Simulation summary

We ran HSE06 hybrid DFT on AgAuInGaO4 in P21/m and found that its volume per atom is 13.4 Å3/atom.

We ran HSE06 hybrid DFT on Bi2Sr4Se in I-42d and found that its calculated bandgap energy is 1.24 eV.

We ran r2SCAN meta-GGA on Ba2ZnTeF4 in Pmn21 and found that its volume per atom is 22.2 Å3/atom.

When the (2 1 3) surface plane of Re5W3Zr4 in Amm2 is calculated with r2SCAN meta-GGA, the γ_surf is 3.04 J m-2.